amorphous InGaZnO₄ generated with a cooling rate of 3 K/ps, In atom (bonded to 4 O; to 5 O without the defect; 3.78 Å from the defect) at an O vacancy holding one H (charge -1; as H on metal; the missing O was bonded to 1 In, 1 Ga and 2 Zn; nearest metals Ga at 1.7 Å, Zn at 1.9 Å, In at 2.4 Å, Zn at 2.5 Å and Ga at 3.5 Å) / r2SCAN (remark: not checked against measurements; a learned potential made the glass; it may ionize in a larger cell; metals trap two of the electrons, and in HSE06 such forms are almost never as stable as charge +1; without the cell's charged background, about 0.2 eV higher per unit of positive charge; with the core hole its sign may differ) / initial-state ΔBE(In 1s) vs. the In mean in the defect-free film: -0.08 eV / initial-state indium 1s core-electron binding energy minus that of the same atom without the defect: 0.06 eV